Computed values

Crystal  Symmetry  System  Theory  Remark  Result
ordered Ta0.5Nb1.5CN  I4/mmm  -  vdW-DF-cx  -  density of states within about 0.2 eV of the Fermi energy 0.422 states/eV per atom
Mo  Im-3m  at 9 GPa  r2SCAN  -  density of states within about 0.2 eV of the Fermi energy 0.568 states/eV per atom; ⟨v_F⟩ 8.493 10⁵ m/s
TiTaSi4  F222  +4.5% uniaxial strain along [100]  LAK  -  density of states within about 0.2 eV of the Fermi energy 0.240 states/eV per atom
ZnPbSe2  R-3m  -  PBEsol  -  density of states within about 0.2 eV of the Fermi energy 0.055 states/eV per atom
HfSiCSn  Pmm2  constrained to the GeSiCSn lattice  MS2  -  density of states within about 0.2 eV of the Fermi energy 0.752 states/eV per atom; ⟨v_F⟩ 3.153 10⁵ m/s
MoVN2  Pmm2  -  SCAN  -  density of states within about 0.2 eV of the Fermi energy 0.461 states/eV per atom; ⟨v_F⟩ 3.899 10⁵ m/s
B2 RhAl  Pm-3m  -  WC+SOC  -  density of states within about 0.2 eV of the Fermi energy 0.245 states/eV per atom
BaMgAs  I4/mmm  -  PBEsol  -  density of states within about 0.2 eV of the Fermi energy 0.566 states/eV per atom
ScTi3N4  Pm-3m  -  PBEsol  -  density of states within about 0.2 eV of the Fermi energy 0.383 states/eV per atom
Mg2Ag3In3  P-6m2  -1.2% (0001) biaxial strain  LDA  -  density of states within about 0.2 eV of the Fermi energy 0.275 states/eV per atom; E_strain 1.738 meV atom⁻¹; direction-averaged in-plane stress σ_ip (positive for tension) -1.234 GPa
TiNbN2  I41/amd  -  r2SCAN  -  density of states within about 0.2 eV of the Fermi energy 0.442 states/eV per atom
HfWTi2Si4  Pm  -1.5% (001) biaxial strain  LDA  -  density of states within about 0.2 eV of the Fermi energy 0.507 states/eV per atom
body-centered tetragonal Sn  I4/mmm  -  WC  -  density of states within about 0.2 eV of the Fermi energy 0.538 states/eV per atom; ⟨v_F⟩ 15.14 10⁵ m/s
ScAuSi  P-6m2  -1.5% biaxial strain in the (0001) plane  r2SCAN  doubtful: the average over energy may be far from the value at the Fermi level itself, and can even change the other way  density of states within about 0.2 eV of the Fermi energy 0.244 states/eV per atom
hcp Au  P63/mmc  -  optB88-vdW  doubtful  density of states within about 0.2 eV of the Fermi energy 0.298 states/eV per atom; structural energy difference ΔE relative to the fcc phase 7.97 meV atom⁻¹
ZrTiMo2Si4  Pmm2  -  PBEsol  -  density of states within about 0.2 eV of the Fermi energy 0.508 states/eV per atom
HfTiN  Cmmm  -  PBEsol  -  density of states within about 0.2 eV of the Fermi energy 0.451 states/eV per atom
FeNi2O3  P-3m1  -0.8% biaxial strain in the (10-10) plane  PBE  not the ground state  density of states within about 0.2 eV of the Fermi energy 0.830 states/eV per atom; DOS spin polarization near E_F -51.42 %; maximum local spin moment 3.623 Bohr magnetons
TiHf  Pmm2  on the lattice of TiNb  PBEsol  -  density of states within about 0.2 eV of the Fermi energy 1.106 states/eV per atom
NbWMo  P3m1  -  WC  -  density of states within about 0.2 eV of the Fermi energy 0.482 states/eV per atom; ⟨v_F⟩ 8.081 10⁵ m/s
L12 LaPd3  Pm-3m  -  LDA+SOC  doubtful  density of states within about 0.2 eV of the Fermi energy 0.241 states/eV per atom
FeBiAsS  P4/nmm  -  LDA  -  density of states within about 0.2 eV of the Fermi energy 0.692 states/eV per atom; DOS spin polarization near E_F -54.38 %; maximum local spin moment 1.753 Bohr magnetons
ordered Ta0.5Nb0.5P  Pmm2  -1.5% (010) biaxial strain  rSCAN  -  density of states within about 0.2 eV of the Fermi energy 0.098 states/eV per atom
Sr2SnNbO6  P4/mmm  -  optB88-vdW  -  density of states within about 0.2 eV of the Fermi energy 0.265 states/eV per atom